Ca2HfSe4 in Pbam, #55 by r2SCAN+rVV10 => computed min. direct gap 1.30 eV, computed band gap with SOC 1.23 eV